Calculated properties

| Formula | Symmetry | Case | Functional | Remark | Result |
|---|---|---|---|---|---|
| monoclinic hafnium(IV) oxide | - | niobium atom occupying a hafnium lattice site adjacent to an indium atom occupying a hafnium lattice site (Nb(Hf)–In(Hf)), charge +1, spin 1/2, about C1 symmetry, nucleus: O with 2 Hf at 2.14 to 2.23 Å and 1 In at 2.21 Å, with the most spin | HSE06 hybrid DFT | - | ¹⁷O isotropic hyperfine coupling constant -47.1 MHz; ¹⁷O anisotropic HFCC A_aniso (A∥ = A_iso + 2A_aniso) -125 MHz; electric quadrupole interaction constant eQV_zz/h of O-17 -14.2 MHz; η 0.17; spin density integrated over the atom's Voronoi cell 0.845 electrons; PAW-sphere s spin population of the atom 0.012 electrons |
| monoclinic ZrO2 | P21/c | Al on Zr's site next to N on O's site, charge -1, spin 1/2, on the O site with 3 Zr at a mean 2.09 Å, about C1 symmetry, nucleus: O with 4 Zr at 2.13 to 2.31 Å, 3.07 Å from the atom with the most spin | r2SCAN on HSE06 geometries | this charge is never the stable one; in a test radical the isotropic part was over 25% off the all-electron value | ¹⁷O isotropic hyperfine coupling constant -5.10 MHz; ¹⁷O anisotropic HFCC A_aniso (A∥ = A_iso + 2A_aniso) -2.20 MHz |